Calculated properties

Q: What does GGA-PBEsol give for CdGeN2 (space group I-42d, #122) (temperature: 300)?
A: The κ_L in the highest-conductivity direction (BTE, PBEsol, 300 K) is 28.34 W/(m·K), the PBEsol Boltzmann-transport lattice thermal conductivity κ_l along the lowest-κ direction at 300 K is 25.58 W/(m·K), the max/min anisotropy ratio of κ_lat at 300 K from Boltzmann transport calculations using the PBEsol functional is 1.11, the directionally averaged isotopically pure lattice thermal conductivity κ_lat at 300 K from the Boltzmann transport equation with the PBEsol functional is 28.71 W/(m·K), the phonon ⟨Γ/ω⟩ at 300 K (PBEsol, BTE) is 0.7 % and the MFP above which phonons contribute half of κ_L at 300 K from the Boltzmann transport equation with PBEsol is 338.8 nm.

Task: estimate the GGA-PBEsol result for La2ThO4Se (space group P4/mmm, #123) (temperature: 300).
Answer: κ_L in the highest-conductivity direction (BTE, PBEsol, 300 K) 9.54 W/(m·K), PBEsol lattice thermal conductivity along the least conductive direction at 300 K 2.68 W/(m·K), PBEsol lattice thermal conductivity anisotropy κ_max/κ_min at 300 K 3.6, directionally averaged isotopically pure lattice thermal conductivity κ_lat at 300 K from the Boltzmann transport equation with the PBEsol functional 7.31 W/(m·K), phonon ⟨Γ/ω⟩ at 300 K (PBEsol, BTE) 1.8 % and MFP above which phonons contribute half of κ_L at 300 K from the Boltzmann transport equation with PBEsol 18.1 nm

Q: What does GGA-PBEsol give for Li2TeO4 (space group C2/m, #12) (temperature: 300)?
A: The κ_L in the highest-conductivity direction (BTE, PBEsol, 300 K) is 56.79 W/(m·K), the PBEsol lattice thermal conductivity along the least conductive direction at 300 K is 10.47 W/(m·K), the PBEsol lattice thermal conductivity anisotropy κ_max/κ_min at 300 K is 5.4, the directionally averaged isotopically pure lattice thermal conductivity κ_lat at 300 K from the Boltzmann transport equation with the PBEsol functional is 30.06 W/(m·K), the phonon ⟨Γ/ω⟩ at 300 K (PBEsol, BTE) is 1.4 % and the fraction of lattice thermal conductivity due to wave-like tunneling at 300 K from the Boltzmann transport equation with PBEsol is 1 %.

Q: What does GGA-PBEsol give for AcTaO4 (space group Cmc21, #36) (temperature: 300)?
A: The κ_L in the highest-conductivity direction (BTE, PBEsol, 300 K) is 4.41 W/(m·K), the PBEsol lattice thermal conductivity along the least conductive direction at 300 K is 1.48 W/(m·K), the PBEsol lattice thermal conductivity anisotropy κ_max/κ_min at 300 K is 3.0, the directionally averaged isotopically pure lattice thermal conductivity κ_lat at 300 K from the Boltzmann transport equation with the PBEsol functional is 2.72 W/(m·K), the phonon ⟨Γ/ω⟩ at 300 K (PBEsol, BTE) is 4.1 % and the fraction of lattice thermal conductivity due to wave-like tunneling at 300 K from the Boltzmann transport equation with PBEsol is 16 %.